Computed values

We ran MACE-MPA-0 (machine-learned potential) on Sc6CSb [R-3] (remark: doubtful) and found that its heat of formation is -0.4 eV/atom. We ran r²SCAN+rVV10 on Mn5Co [Amm2] (remark: doubtful: it includes the strain energy of another functional's geometry) and found that its heat of formation is 0.4 eV/atom. When O6 Sc2 Sn1 Zn1 [R3, No. 146] is calculated with DFT-PBEsol, the heat of formation is -2.6 eV/atom. We ran DFT (r2SCAN) on C16H24Cl4CuN2 [C2, No. 5] (remark: doubtful: it includes the strain energy of another functional's geometry) and found that its heat of formation is -0.3 eV/atom. We ran DFT-PBEsol on Al1 Hf5 Rh4 [P4/mmm, No. 123] and found that its heat of formation is -0.7 eV/atom. We ran DFT (r2SCAN) on Al5 Co2 Ni2 Rh1 [P4mm, No. 99] (remark: doubtful) and found that its heat of formation is -0.7 eV/atom. We ran r²SCAN+SOC on La2 W1 [I4/mmm, No. 139] (remark: doubtful: it includes the strain energy of another functional's geometry) and found that its heat of formation is 0.6 eV/atom. We ran r²SCAN+SOC on Hg2 S6 Sn1 Zn3 [P1, No. 1] (remark: doubtful: it includes the strain energy of another functional's geometry) and found that its heat of formation is -0.6 eV/atom. When Ba2 O6 Y1 Zr1 [C2/m, No. 12] is calculated with DFT (LDA) (remark: doubtful: it includes the strain energy of another functional's geometry), the heat of formation is -3.4 eV/atom. When Cu3 In2 Sn3 [R-3m, No. 166] is calculated with DFT-PBEsol, the heat of formation is 0.2 eV/atom. We ran LAK on Au4 Cd3 Zr2 [P-3m1, No. 164] (remark: doubtful: it includes the strain energy of another functional's geometry) and found that its heat of formation is -0.3 eV/atom. We ran r²SCAN+D3(BJ) on TaPt2Se3Te3 [Cm] and found that its heat of formation is -0.4 eV/atom. We ran DFT-PBEsol on Al3 Ga1 P7 Sc3 [R3m, No. 160] and found that its heat of formation is -0.7 eV/atom. When Au2 Ca1 Si2 Sr1 [P-3m1, No. 164] is calculated with OFR2, the heat of formation is -0.7 eV/atom. When Ga1 In1 Sb2 [P4/mmm, No. 123] is calculated with PET-OMat-S (machine-learned potential), the heat of formation is 0.1 eV/atom. When Cu1 Ni2 Pt1 Ru4 [P4mm, No. 99] is calculated with DFT-PBEsol, the heat of formation is 0.2 eV/atom. When Au1 Ti5 [C2/m, No. 12] is calculated with PET-MAD-S 1.6 (machine-learned potential) (remark: doubtful: it relaxed to a cell whose proportions differ from the given one's by over 8%), the heat of formation is -0.2 eV/atom. When Ca3 O5 Sn1 [I4/mcm, No. 140] is calculated with DFT (r2SCAN), the heat of formation is -2.6 eV/atom. We ran MACE-MPA-0 (machine-learned potential) on Ca1 O6 Sn2 Sr1 [P4/mmm, No. 123] and found that its heat of formation is -2.3 eV/atom. We ran DFT (LDA) on As2 Ba1 Zr1 [P6_3/mmc, No. 194] (remark: doubtful: it includes the strain energy of another functional's geometry) and found that its heat of formation is -1.2 eV/atom. When NaGeP [R3m] is calculated with PET-OMat-S (machine-learned potential), the heat of formation is -0.3 eV/atom. In the lab, Cs2CeCl6 (phase not stated) shows a formation enthalpy of -1974.1 kJ/mol (298 K). When Cs2CeCl6 [P-3m1] is calculated with DFT (r2SCAN), the heat of formation is -2.4 eV/atom. When Cu1 Nb2 Ru6 Ta3 [P4mm, No. 99] is calculated with DFT (r2SCAN), the heat of formation is -0.3 eV/atom. We ran DFT-PBEsol on Pb2 S1 Te1 [Pmc2_1, No. 26] and found that its heat of formation is -0.4 eV/atom. When B2 Fe5 Pd1 [Immm, No. 71] is calculated with hybrid DFT (HSE06) (remark: doubtful: it relaxed to a cell whose proportions differ from the given one's by over 8%), the heat of formation is 0.0 eV/atom. When VTaCS2 [P3m1] is calculated with RPA@r²SCAN, the heat of formation is -1.0 eV/atom. When Co1 Ni1 Si2 Ti2 [R3m, No. 160] is calculated with DFT (r2SCAN), the heat of formation is -0.4 eV/atom. We ran DFT-PBEsol on Ca2Ru2N3 [C2/m] and found that its heat of formation is -0.4 eV/atom. When Ag2 Al1 Ni1 Sc4 [R-3m, No. 166] is calculated with DFT (r2SCAN), the heat of formation is -0.4 eV/atom. When Co2 Cu1 Zr2 [Immm, No. 71] is calculated with RPA@r²SCAN, the heat of formation is -0.2 eV/atom. When Co3 Rh1 Ru1 [R3m, No. 160] is calculated with DFT (r2SCAN) (remark: doubtful: it includes the strain energy of another functional's geometry), the heat of formation is 0.1 eV/atom. When Ni3Al (Pm-3m) is measured, the formation enthalpy is -150.8 kJ/mol, or -0.3907 eV/atom (α'). We ran DFT (r2SCAN) on L12 trinickel aluminide and found that its heat of formation is -0.4 eV/atom.